| Compound | Symmetry | Case | Functional | Remark | Result |
|---|---|---|---|---|---|
| Sc4ZrNi2Bi | Fmmm, orthorhombic | Pb_Bi, sublattice concentration 1/4 | optPBE-vdW | doubtful: it includes the strain energy of another functional's geometry | energy of substitution 0.50 eV |
| WMoSSe3 | - | 2D sheet | r2SCAN-L | doubtful | electron affinity χ 3.94 eV |
| In8N3As5 | I-4m2, tetragonal | V_N[0] (site 1 of 2), simulation box of 32 atoms | r2SCAN+D3(BJ)-ATM | - | near-Fermi-level density of states (DOS, window half-width ≈ 0.4 eV) 0.243 states/eV per atom |
| BaCaCuO3 | C2/m, monoclinic | - | r2SCAN+D3(BJ)-ATM | - | volume 14.4 A^3/atom |
| Cs2PdH4 | I4/mmm, tetragonal | - | RPA@r2SCAN | - | ΔH_f -0.31 eV atom⁻¹ |
| ScNiZnAl | Imm2, orthorhombic | - | r2SCAN | - | unit cell dimension a 4.361 Å; cell parameter along the b axis 4.363 Å; c-axis lattice parameter 6.147 Å; ρ_calc 5.564 g/cm3; mean nearest-neighbour (NN) spacing 2.667 Å; mean interatomic distance between zinc and its 8 nearest neighbouring atoms 2.668 Å |
| CaLa2P | R-3m, rhombohedral | - | r2SCAN+SOC | - | near-Fermi-level density of states (DOS, window half-width ≈ 0.2 eV) 1.304 states/eV per atom; average band velocity magnitude at E_F 2.028 10⁵ m/s |
| AgInSe2 (11-20) surface | R-3m, rhombohedral | 5.9 Å thick layer | PBEsol | - | near-Fermi-level density of states (DOS, window half-width ≈ 0.2 eV) 0.459 states/eV per atom |